First-principles data

A neutral missing As atom (v_{As}) in α-As₂Se₃ (4e site (0.11, 0.18, 0.49), under As-rich conditions) was studied in r2SCAN+rVV10 (remark: ends as Se on As's site beside a vacancy of Se), where its defect formation energy equals 1.40 eV. Within r2SCAN with HSE06 band edges, a substitutional Li impurity at the Cd site (Li_{Cd}) in chalcopyrite CdGeP₂ (space group No. 122) (growth conditions most conducive to defect formation) is found to have a formation energy with Fermi level in mid gap of 0.24 eV. Within DFT-HSE06, the (101̄) face of AsS₂ (space group No. 4) (S termination above S and As₂S₂, from the bulk band edges) is found to have an electron affinity of 4.02 eV. The (110) face of Ru₃Ca₂O₈ (space group No. 12) (O termination above O and Ca, from the bulk band edges) was studied in DFT-r2SCAN, where its electron affinity equals 4.14 eV. The (211) face of Zn₄P₆N₁₂Se (space group No. 217) (a half-occupied layer of N termination above N and, on the other side, a half-occupied layer of N termination above 2 P) was studied in DFT-r2SCAN, where its mean surface energy equals 2.12 J/m² and its mean tensile surface stress averaged over directions equals -0.1 N/m. A substitutional Li impurity at the Zn site (Li_{Zn}) in GaInZn₃O₆ (space group No. 160) (3a position with (x, y, z) = (0, 0, 0.12)) was studied in r2SCAN with HSE06 band edges, where its unpaired electrons (charge +1) equals 0.00, its unpaired electrons (charge 0) equals 1 and its unpaired electrons (charge -1) equals 0.00. The (010) face of C₁₄H₁₈O₁₂S₂Zn (space group No. 2) (H (out of H₃O) termination above O, H, H₂O (out of H₃O) and H, from the bulk band edges) was studied in DFT-HSE06, where its ionization potential equals 5.84 eV. Within DD-RSH-CAM, Zr on Si's site in HfSiO4 (space group I41/amd) is found to have a transition level above valence band (-2/-3) of 8.17 eV, a transition level below conduction band (-2/-3) of 0.75 eV, a transition level above valence band (-3/-4) of 8.42 eV and a transition level below conduction band (-3/-4) of 0.50 eV. Diffusion of interstitial Cl in 3C-SiC (space group No. 216) (charge state -1) was studied in DFT-HSE06 (remark: At the lowest form or the saddle a carrier is only weakly bound, and spreads over much of the supercell), where its migration barrier (in all three dimensions) equals 1.45 eV. Within DFT-HSE06, Al on Sn's site in CaSnO3 (space group Pnma) is found to have a transition level above valence band (+2/-1) of 1.07 eV and a transition level below conduction band (+2/-1) of 3.12 eV. A Si antisite on the Be site (Si_{Be}) in Be₂GeSiP₄ (space group No. 82) (Wyckoff 2a (0, 0, 0), at the chemical potential limit that most favors the defect) was studied in r2SCAN with HSE06 band edges (remark: further charges may be stable), where its formation energy with Fermi level at valence band top (charge +2) equals -1.02 eV, its formation energy with Fermi level at valence band top (charge +1) equals 0.38 eV and its formation energy with Fermi level at valence band top (charge 0) equals 1.91 eV. Within DFT-r2SCAN, the (0001) surface of LaMgZn (space group P-62m) (ending in Mg3Zn2 over La3Zn) is found to have a work function of 3.61 eV.